Simulation summary

We ran MN15 on SbAs3Se6 in P21/m, monoclinic (+1.6% uniaxial strain along [100]) and found that its calculated VBM–CBM gap is 2.35 eV.

When AuIn2SnBi in P3m1 (-1.5% biaxial strain in the (0001) plane) is calculated with HSE12s, the calculated VBM–CBM gap is 0.00 eV.

We ran r²SCAN+rVV10 on Ca4SSe3 in Cmmm and found that its calculated VBM–CBM gap is 2.48 eV.

We ran vdW-DF3-opt1 on Ta2W3Ni in C2, monoclinic (at 8 GPa) and found that its calculated VBM–CBM gap is 0.00 eV.

We ran HSE06 on BaTa7O9 in P4/mmm, tetragonal and found that its calculated VBM–CBM gap is 0.00 eV.

We ran HSE06 on Sr4N2HCl in R-3m and found that its calculated VBM–CBM gap is 2.89 eV.

When NaLiAuF6 in P-31c, trigonal (on the lattice of NaLiCuF6) is calculated with BLYP, the calculated VBM–CBM gap is 0.00 eV.

We ran HSE06 on Cs2PtF6 in Fm-3m (on the lattice of Cs2NiF6) and found that its calculated VBM–CBM gap is 4.87 eV.

When SrLa2SnO6 in R3, rhombohedral (+2% biaxial strain in the (0001) plane) is calculated with LDA, the calculated VBM–CBM gap is 3.25 eV.

When Ba3SrNb2O9 in P-3m1, trigonal (+6.75% shear strain between [0001] and [11-20]) is calculated with MGGAC, the calculated VBM–CBM gap is 3.49 eV.

We ran LAK on La3YBiSb3 in Amm2 and found that its calculated VBM–CBM gap is 0.00 eV.

When SrMoAsO2 in P4/mmm is calculated with PBEsol, the calculated VBM–CBM gap is 0.00 eV.

We ran HSE06 on BaPd2S4 in P21/m (+1.6% biaxial strain in the (001) plane, other dimensions held) and found that its calculated VBM–CBM gap is 1.74 eV.

We ran HSE06 on Hf3Co6B3Si2Ge in Fmm2, orthorhombic (-0.75% biaxial strain in the (001) plane) and found that its calculated VBM–CBM gap is 0.00 eV.

Measurements on CrVO4 (phase II) at ambient pressure find a band gap of 2.6 eV. When alpha-MnMoO4-type chromium vanadate in C2/m, monoclinic (at 3 GPa) is calculated with HSE06, the calculated VBM–CBM gap is 3.22 eV.

We ran r²SCAN+D3(BJ) on C2N2O in Cmce, orthorhombic and found that its calculated VBM–CBM gap is 5.38 eV.